Computed values

GaNiTi4N2 in P-6m2 (-1.5% [1-100] uniaxial strain) was studied in DFT-r2SCAN, where its strain averaged over the two transverse directions equals 0.435 %.